First-principles data

C15 LuIr2(110) deposited on monoclinic Lu2WO6(001) was studied in r²SCAN+rVV10 with HSE06 band edges (remark: this method failed a lab check: a barrier's change between two metals on one substrate), where its n-type Schottky barrier height equals 0.50 eV and its p-type Schottky barrier height equals 4.24 eV.